DFT results

rhombohedral Cu3NaK2As2 [R3m, No. 160]
functional: r2SCAN
volume: 23 Å³/atom

antiperovskite InTi3C
functional: isotropic Eliashberg theory in r2SCAN
isotropic Eliashberg T_c (r2SCAN): 0.0 K